Q: What does r2SCAN meta-GGA give for diffusion of Ti along the Σ9 (221)[1-10] symmetric tilt grain boundary of fcc Ir (remark: this method missed its lab check)?
A: The relative energy of substitutional Ti, referenced to the most stable Ti state there is 0.00 eV, the excess energy of the Ti_Ir–V_Ir defect complex over the most favorable Ti state there is 1.22 eV and the Ti interstitial(cy) energy relative to the Ti ground-state configuration there is 2.83 eV.